DFT results

| Crystal | Symmetry | System | Functional | Remark | Mean Fermi velocity vF [×10⁵ m/s] |
|---|---|---|---|---|---|
| Y5Ir3 | P63/mcm | r2SCAN structure | r²SCAN | the structure isn't fully relaxed | 2.97 |
| MgPd5P | P4/mmm | r2SCAN structure | HSE | - | 7.73 |
| Ti3Pt5 | Ibam | r2SCAN structure, axes a < c < b | LAK | - | 2.90 |
| MAX-phase niobium gallium carbide | - | r2SCAN structure | r2SCAN with spin–orbit coupling | - | 5.63 |